Computed values

At the DFT-r2SCAN level, YScAg₂ (P4/mmm) shows a resistivity from phonons at 300 K (in the basal plane) of 20.45 μΩ cm, a resistivity from phonons at 300 K (along c) of 26.20 μΩ cm, an electron-phonon coupling constant λ of 0.366 and an electrons' mean free path at 300 K of 5.815 nm.

At the MACE-MPA-0 (machine-learned potential) level, B₂AsN (P4̄m2) (+0.5% biaxial strain in the (001) plane) (remark: doubtful: it relaxed to a cell whose proportions differ from the given one's by over 8%) shows an energy relative to the unstrained cell of 0.351 meV/atom and a mean in-plane stress, positive in tension of 1.189 GPa.

At the DFT-r2SCAN level, LaTlO₃ (P6₃/mmc) shows a mean electron effective mass of 0.38 electron masses.

According to DFT-HSE06, rocksalt magnesium selenide (-3% biaxial strain in the (001) plane, other dimensions held) has a calculated band gap of 2.62 eV. In the lab, unstrained MgSe (zinc blende, F-43m) shows a band gap of 4.05 eV (300 K).

According to DFT-PBEsol, L12 CrPd3 (Pm-3m) (remark: not the ground state; without LO-TO splitting) has a highest zone-center phonon frequency of 231 cm⁻¹.

At the DFT-PBEsol level, Y2Pt3Cu (R-3m) (on the lattice of Y2Ru3Cu) shows a mean distance to the nearest neighbour of 2.758 Å and a mean distance from the Pt site to its 6 nearest neighbours of 2.612 Å.

At the WC level, BaPdGa (P6̄m2) shows a density of states within about 0.2 eV of the Fermi level of 0.788 states/eV per atom and a mean Fermi velocity of 4.412 10⁵ m/s.

At the DFT-r2SCAN level, In2Ga2SbAs3 (R3m) shows a volume of 27.2 Å³ per atom.

At the DFT (LDA) level, Zn2PCl2 (C2/m) shows a formation energy of -0.79 eV per atom.

At the DFT-PBEsol level, Li₂HfZn₃ (P4/mmm) shows a volume of 15.0 Å³ per atom.

At the MACE-MPA-0 (machine-learned potential) level, Pd₃TeSe₅ (R3) shows a volume of 21.5 Å³ per atom.

According to rVV10, Pb₃Zn₃Te₅Se (Cm) has a volume of 34.4 Å³ per atom.

At the PET-OMat-S (machine-learned potential) level, CaVPt₂Sn (I4̄m2) (remark: without LO-TO splitting) shows a highest zone-center phonon frequency of 205 cm⁻¹.

According to DFT-HSE06, CaGeF₆ (Fm3̄m) has a volume of 16.7 Å³ per atom.

At the DFT-PBEsol level, Mg₃ZnSi₄O₁₂ (C2) (remark: doubtful) shows a hole mass (harmonic mean over directions) of 3.664 m_e.

According to PET-OMat-S (machine-learned potential), ScAgSe2 (P3m1) has a lowest optical phonon at the zone centre (negative if imaginary) of 48.90 cm⁻¹.